## Ta2Os3Ir3 (Cmmm)
PBE results
density: 20.73 g/cm³
decomposition energy (negative if stable): -12 meV/atom
cohesive energy: 8.36 eV atom⁻¹
total density of states (TDOS) at E_F: 0.72 per eV per atom